DFT results

LDA predicts that silicon incorporated on the aluminum sublattice (site 3 of 3) in In₂Al₅Sb₇ [#119] (1 out of 10) (remark: doubtful: it includes the strain energy of another functional's geometry) has a substitution energy E_sub of 1.43 eV.

r²SCAN+rVV10 gives selenium incorporated on the antimony sublattice in NaHgPbSb [#216] (1 out of 8) a substitution energy E_sub of -0.63 eV.

r2SCAN predicts that lithium incorporated on the manganese sublattice in B2 NiMn [#221] (1 out of 16) has a substitution energy E_sub of 0.43 eV.

PET-OMat-S (machine-learned potential) predicts that Hf substituting for Ca in CaSnO3 [R-3] (1 in 6) has a substitution energy E_sub of -0.28 eV.

AM05 predicts that lanthanum incorporated on the yttrium sublattice in CaYPd₄Al₂ [#187] (1 out of 4) (remark: doubtful: it includes the strain energy of another functional's geometry) has a substitution energy E_sub of 0.40 eV.

r2SCAN predicts that Zn substituting for Al (site 1 of 5) in InGa2Al5As8 [Cm] (1 in 10) has a substitution energy E_sub of 1.28 eV.

PET-OMat-S (machine-learned potential) gives Sb substituting for Se (next to 3 Zr) in Hf2ZrSe2Te4 [P3m1] (1 in 8) (remark: doubtful: it includes the strain energy of another functional's geometry) a substitution energy E_sub of 2.12 eV.

r²SCAN+SOC predicts that tin incorporated on the indium sublattice (next to 2 As and 2 P) in In₂Ga₄PAs₅ [#8] (1 out of 6) (remark: doubtful: it includes the strain energy of another functional's geometry) has a substitution energy E_sub of 1.43 eV.

r2SCAN predicts that phosphorus incorporated on the nitrogen sublattice in LaNiSiN [#129] (1 out of 8) has a substitution energy E_sub of 1.63 eV.

r²SCAN+D3(BJ)-ATM gives Al substituting for Zn in Sc4Ru2ZnGa [R-3m] (1 in 4) a substitution energy E_sub of -0.18 eV.

r2SCAN gives manganese incorporated on the cobalt sublattice in Ta₂CrCo₃ [#166] (1 out of 12) a substitution energy E_sub of 0.12 eV.

r2SCAN gives Y substituting for Sn in A15 Mo3Sn [Pm-3n] (1 in 8) a substitution energy E_sub of 2.09 eV.

r2SCAN gives boron incorporated on the carbon sublattice (site 1 of 3) in Ti₃MoC₃N [#160] (1 out of 12) a substitution energy E_sub of 0.21 eV.

PBEsol predicts that gold incorporated on the silver sublattice in La₂AgCu₃ [#69] (1 out of 6) has a substitution energy E_sub of -1.04 eV.

SevenNet-l3i5 (machine-learned potential) gives platinum incorporated on the nickel sublattice (site 1 of 2) in Ni₆CuGe [#187] (1 out of 18) a substitution energy E_sub of -0.16 eV.

r²SCAN+rVV10 predicts that Mn substituting for Co in Sr2CoTeO6 [P21/c] (1 in 4) has a substitution energy E_sub of -1.93 eV.

N12 gives thallium incorporated on the lead sublattice (3-fold site) in Pb₃O₄ [#135] (1 out of 12) (remark: doubtful: it includes the strain energy of another functional's geometry) a substitution energy E_sub of 1.84 eV.

PET-OMat-S (machine-learned potential) predicts that mercury incorporated on the aluminum sublattice (next to 3 Ir, 2 Ni and 3 Rh) in IrRhNiAl₃ [#156] (1 out of 18) has a substitution energy E_sub of 2.98 eV.

r2SCAN gives Au substituting for Cu in stannite Cu2HgSiTe4 [I-42m] (1 in 8) a substitution energy E_sub of 0.36 eV.

PBEsol gives yttrium incorporated on the zirconium sublattice in ZrMoAl₆ [#123] (1 out of 4) a substitution energy E_sub of 0.95 eV.

HSE06 predicts that cesium incorporated on the potassium sublattice in K₂AuMnBr₆ [#2] (1 out of 6) has a substitution energy E_sub of -0.25 eV.

PBEsol gives S substituting for As in CuGa3As2Se2 [P-4m2] (1 in 8) a substitution energy E_sub of 0.15 eV.

r²SCAN+rVV10 gives iron incorporated on the manganese sublattice in TaNbMoMn [#99] (1 out of 8) a substitution energy E_sub of 0.31 eV.

r2SCAN gives N substituting for As (next to 4 In) in In3Ga2As2Sb3 [C2] (1 in 6) a substitution energy E_sub of 1.70 eV.